Computed values

Q: What does r²SCAN give for the (213) surface of ThVO4 (I41/a)?
A: The surface energy is 1.1 J m-2.

Q: What does r²SCAN give for a (131)-oriented VCr2C surface (Cmcm, orthorhombic) (without spin polarization)?
A: The surface energy is 3.2 J m-2.

Task: estimate the r²SCAN result for a (210)-oriented inverse perovskite Ca3SnO surface.
Answer: surface energy 1.1 J m-2

Task: estimate the r2SCAN+U result for a (01-12)-oriented rhombohedral FeF3 surface (R-3c, rhombohedral).
Answer: surface energy 0.7 J m-2

Task: estimate the r²SCAN result for the (211) surface of NaCaAs (F-43m).
Answer: surface energy 0.8 J m-2

Q: What does r²SCAN give for a (20-23)-oriented Zr2AlN surface (P6_3/mmc, hexagonal)?
A: The surface energy is 1.8 J m-2.

Task: estimate the r²SCAN result for a (001)-oriented Mn4Cu2AlGe surface (I4mm, tetragonal).
Answer: surface energy 1.4 J m-2

Q: What does r²SCAN give for the (21-34) surface of NaInS2 (R-3m)?
A: The surface energy is 0.5 J m-2.

Task: estimate the r²SCAN result for the (310) surface of CuCr4VS8 (F-43m) (remark: may be polar).
Answer: surface energy 0.8 J m-2

Q: What does r²SCAN give for a (011)-oriented CsTi3Bi3 surface (Immm, orthorhombic) (remark: perhaps lowered by a distortion)?
A: The surface energy is 0.3 J m-2.

Q: What does r²SCAN give for the (10-13) surface of Mn3CoGe2 (P-6m2)?
A: The surface energy is 1.2 J m-2.

Q: What does r²SCAN give for the (0001) surface of U2Ir3Zn (P63/mmc)?
A: The surface energy is 1.8 J m-2.

Task: estimate the r²SCAN result for a (001)-oriented Mn2Tl3As2 surface (I4/mmm, tetragonal).
Answer: surface energy 0.2 J m-2

Task: estimate the r2SCAN+rVV10 result for a (01-13)-oriented Cu3ZnTe4 surface (P3m1, trigonal).
Answer: surface energy 0.5 J m-2

Q: What does r²SCAN give for a (11-21)-oriented YRhSb surface (P-62m, hexagonal)?
A: The surface energy is 1.0 J m-2.

Task: estimate the r²SCAN result for a (3-2-12)-oriented Fe8Al surface (R-3, rhombohedral).
Answer: surface energy 2.6 J m-2

Q: What does r²SCAN give for a (40-1)-oriented Pr4Mn8GeSi3C4 surface (Pm, monoclinic)?
A: The surface energy is 1.7 J m-2.

Task: estimate the r2SCAN+U result for a (11-20)-oriented Zn2FeScO5 surface (P6_3/mmc, hexagonal).
Answer: surface energy 1.3 J m-2

Q: What does r²SCAN give for a (111)-oriented PaNiSn surface (F-43m, cubic)?
A: The surface energy is 1.6 J m-2.

Q: What does r²SCAN give for a (10-10)-oriented Hf8N7 surface (P-3m1, trigonal)?
A: The surface energy is 2.2 J m-2.

Task: estimate the r²SCAN result for a (310)-oriented Zr4Sb3 surface (I-43d, cubic).
Answer: surface energy 1.2 J m-2

Q: What does r²SCAN give for a (20-23)-oriented AlTi4N3 MAX phase surface?
A: The surface energy is 2.2 J m-2.

Q: What does r²SCAN give for a (20-21)-oriented Nb3Mn3AlSi2 surface (P-62m, hexagonal)?
A: The surface energy is 2.1 J m-2.

Task: estimate the r²SCAN result for a (001)-oriented Mn2Fe5 surface (P-1, triclinic).
Answer: surface energy 2.2 J m-2